Calculated properties

At the HSE06 with spin–orbit coupling level, p-type carriers in CaB$_{2}$O(OH)$_{6}$·2H$_{2}$O (P$\bar{1}$) (remark: The holes are so heavy that they may hop rather than move in bands, which the calculation assumes) shows a maximum S²σ/τ at room temperature of 3.3 ×10¹⁰ W/(m K² s), a maximum S²σ/τ at 600 K of 3.7 ×10¹⁰ W/(m K² s) and a maximum S²σ/τ at 900 K of 4.4 ×10¹⁰ W/(m K² s).